crystal & symmetry & system & theory & remark & result \\
\hline
Nb$_{2}$Ru$_{3}$Al & P4/mmm & - & BEEF-vdW & doubtful: it includes the strain energy of another functional's geometry & formation energy per atom -0.46 eV per atom \\
Ba$_{2}$IrO$_{3}$ & Immm & - & SevenNet-0 (machine-learned potential) & - & formation energy per atom -1.90 eV per atom \\
ZrTi$_{3}$Nb$_{3}$ & P2$_{1}$/m & (001) face, 14.6 Å film & r2SCAN & - & surface energy γ 2.13 J m-2 \\
SbBO$_{3}$ & P$\bar{1}$ & 2D sheet, 2 layers & r2SCAN+D3(BJ) & - & EA 2.57 eV \\
ordered Hf$_{0.75}$Zr$_{0.25}$S$_{2}$ & - & Te atom occupying a S lattice site (next to 2 Hf and 1 Zr) in a sheet, 1 in 24 & HSE06 & - & EA 4.98 eV \\
CoPTe & Pbca & - & r2SCAN & - & mean atomic volume 16.9 Å³/atom \\
Co$_{3}$Al & Fm$\bar{3}$m & - & PBEsol & - & lattice constant a 5.599 Å; D$_{calc}$ 7.710 g/cm3; average distance from each atom to its closest neighbor 2.425 Å; separation of the closest pair of atoms 2.425 Å \\
IrCo$_{4}$Ag$_{3}$ & P3m1 & (11$\bar{2}$0) face, 5.3 Å film & SevenNet-l3i5 (machine-learned potential) & - & surface energy γ 1.65 J m-2 \\